First-principles data

We ran r2SCAN on Be$_{3}$Nb (space group P6$_{3}$/mmc) and found that its mean E$_{vac}$ for a set of vacancies is 2.06 eV.

When AlNaO$_{6}$Si$_{2}$ jadeite is calculated with TASK, the theoretical E$_{g}$,dir^TASK − E$_{g}$,fund^TASK is 0.00 eV.

When Be$_{Bi}$ in BiGeO$_{6}$Sb (space group P312) is calculated with r2SCAN, against HSE06's band edges, the ionisation energy E$_{A}$ of the beryllium acceptor measured from the valence-band edge is 0.45 eV and the deepest defect level measured from the nearest band edge is 0.45 eV.

We ran HSE06 on Ti4V2O9 (space group P-3c1) and found that its largest local moment is 2.05 μB, its magnetisation μ$_{0M}$ is 0.00 T and its E(lowest non-FM order) − E(FM) is -67 meV per magnetic atom.

When TaNi2Pt (space group Pmn21) is calculated with r2SCAN, the E$_{f}$ is -0.54 eV atom⁻¹.

When LiRhSnZn (space group F-43m) is calculated with r2SCAN, the bulk modulus is 115 GPa.

We ran the study of doping limits (r2SCAN+rVV10, against HSE06's band edges) on CdGe$_{2}$Li$_{4}$Se$_{5}$Te$_{2}$ (space group Cc) and found that its p-type pinning energy relative to the VBM is 0.99 eV, its n-type doping limit below the CBM is 0.97 eV and its lower of the two doping limits, each measured into the gap from its band edge is 0.97 eV.

We ran r2SCAN on Mn$_{4}$Sn$_{3}$ (space group Pnma) and found that its crystallographic density D$_{x}$ is 7.00 g/cm^3, its energy relative to competing phases is 9 meV atom⁻¹, its cohesion energy is 3.29 eV atom⁻¹ and its N(E$_{F}$) is 0.47 per eV per atom.

When Th2Ni17-type Co$_{17}$Y$_{2}$ is calculated with r2SCAN, the mean atomic volume is 12.6 Å³/atom.

We ran HSE06 on Bi$_{2}$MgO$_{4}$ (space group P2$_{1}$/c) and found that its theoretical band gap is 3.62 eV.

We ran the study of doping limits (r2SCAN+rVV10, against HSE06's band edges) on CaSnTe$_{2}$ (space group I4$_{1}$/amd) and found that its p-type pinning energy relative to the VBM is -0.57 eV and its n-type doping limit below the CBM is 0.61 eV.

We ran r2SCAN on NNd$_{5}$Se$_{4}$ (space group P-1) and found that its E$_{f}$ is -1.99 eV atom⁻¹.

We ran r2SCAN on IrBi2 (space group P31m) and found that its crystallographic density D$_{x}$ is 12.73 g/cm^3, its energy relative to competing phases is 44 meV atom⁻¹, its cohesion energy is 3.91 eV atom⁻¹ and its N(E$_{F}$) is 0.33 per eV per atom.

When O$_{30}$UW$_{9}$ (space group P2/c) is calculated with HSE06, the E$_{f}$ is -2.20 eV atom⁻¹.

When AlAsCs$_{2}$S (space group Pbam) is calculated with HSE06+D3, the mean atomic volume is 31.5 Å³/atom.

We ran r2SCAN on AsPd$_{38}$Zn$_{6}$ (space group Amm2) (remark: the magnetic order is undecided) and found that its total magnetic moment per atom is 0.07 μB per atom.

We ran r2SCAN on Pt$_{3}$Sn (space group P-6m2) and found that its crystallographic density D$_{x}$ is 17.89 g/cm^3, its energy relative to competing phases is 54 meV atom⁻¹, its cohesion energy is 5.41 eV atom⁻¹ and its N(E$_{F}$) is 0.39 per eV per atom.

When ordered ZnTe$_{0.8}$S$_{0.2}$ (space group Imm2) is calculated with r2SCAN+rVV10, the bulk modulus is 56 GPa.

We ran r2SCAN+rVV10 on Nb5Te4 (space group I4/m) and found that its E$_{f}$ is -0.46 eV atom⁻¹.

When Nb$_{2}$S$_{4}$SeSn (space group P-1) is calculated with r2SCAN+rVV10, the bulk modulus is 43 GPa.

When Ir$_{3}$La$_{4}$ (space group I-43d) is calculated with r2SCAN+rVV10, the theoretical band gap is 0.00 eV.

When Y2Os3BeSi4 (space group P-4m2) is calculated with r2SCAN, the mean atomic volume is 16.3 Å³/atom.

When Cu4SnSiTe6 (space group P1) is calculated with r2SCAN+rVV10, the crystallographic density D$_{x}$ is 6.00 g/cm^3, the energy relative to competing phases is 28 meV atom⁻¹ and the cohesion energy is 3.43 eV atom⁻¹.

We ran r2SCAN on Mo$_{2}$Tc$_{3}$Ti$_{4}$ (space group P-3m1) and found that its total magnetic moment per atom is 0.00 μB per atom.